PET-OMAD-S (machine-learned potential) gives Al2IrLi in #225 a shear modulus (Hill average) of 54.99 GPa, a Young's modulus (Hill average) of 144.7 GPa, an elastic constant C11 of 158.8 GPa, an elastic constant C12 of 116.5 GPa, an elastic constant C44 of 102.1 GPa and a Poisson's ratio (Hill average) of 0.315.